Calculated properties

When the H interstitial near the amorphous HfO₂/monolayer WSe₂ interface (within amorphous HfO₂, 4.0 Å off interface 1, attached to 1 O in charge state q = +1, to 2 Hf in charge state q = -1) is calculated with r2SCAN+rVV10 (remark: one site in one model; shallow levels aren't counted), the stable charge state with the Fermi level at the VBM of monolayer WSe₂ is 1 e and the q_stable (EF = E_CBM of monolayer WSe₂) is -1 e.

We ran HSE06+D3(BJ) on a Se vacancy with added F near the interface of amorphous Al2O3 on monolayer WSe2 (1.6 Å into the monolayer WSe2 from interface 1) (remark: one site in one model; shallow levels aren't counted; includes a wider rearrangement of the stack) and found that its stable charge state with the Fermi level at the VBM of monolayer WSe₂ is 1 e and its q_stable (EF = E_CBM of monolayer WSe₂) is -2 e.